With r2SCAN+rVV10, we obtain for AlH₅C₆OCl₂ (P1̄) a number of electrons in occupied 2p states per O atom of 4.8, a centre of gravity of the occupied O 2p states with respect to the top of the valence band of -6.14 eV, a number of electrons in occupied 3p states per Cl atom of 5.5 and a centre of gravity of the occupied Cl 3p states with respect to the top of the valence band of -2.99 eV.